DFT results

compound & symmetry & case & method & result \\
\hline
rhombohedral Ga3Ru4Zr & R-3m & - & r2SCAN meta-GGA & shear modulus 92 GPa; tensile modulus 241 GPa \\
YCuMg3S5 & Cmcm & - & r2SCAN meta-GGA & average volume per atom 18.2 A^3/atom \\
BeCdGe2P4 & I-4 & - & HSE06 hybrid DFT & calculated band-gap energy 1.72 eV \\
rhombohedral Bi2S3 & R-3m & V_S^0 defect & r2SCAN+rVV10 & total magnetic moment change ΔM upon vacancy formation 0.00 μB \\
CoSn2 & I4/mcm & (110) surface & r2SCAN meta-GGA & workfunction 4.62 eV \\
orthorhombic CrO3V & Ibca & - & r2SCAN+U & shear modulus 96 GPa; tensile modulus 251 GPa \\
monoclinic Mo8N32SnZn23 & Cm & - & r2SCANh & magnetic moment 0.00 Bohr magnetons per atom \\
monoclinic AsS5Sc6 & C2/m & - & r2SCAN meta-GGA & ρ_calc 3.85 g/cm³; formation energy ΔE_cp relative to the most competing phases 12 meV/atom; energy of cohesion 5.51 eV per atom; total DOS at the Fermi energy 0.50 per eV per atom \\
tetragonal Pd12TaTl3 & P4/mmm & - & r2SCAN meta-GGA & average volume per atom 16.2 A^3/atom \\
rhombohedral O2PtRh (0001) & R-3m & slab: large & r2SCAN meta-GGA & H2O adsorption energy (r2SCAN) -1.32 eV; NH3 adsorption energy (r2SCAN) -2.12 eV; r2SCAN adsorption energy difference (H2O minus NH3) 0.80 eV \\
tetragonal CoNi2PtSi8 & P4/mmm & - & r2SCAN meta-GGA & formation energy -0.39 eV per atom \\
triclinic Bi5K5S6Te4 & P-1 & - & r2SCAN+rVV10 & calculated band-gap energy 1.33 eV \\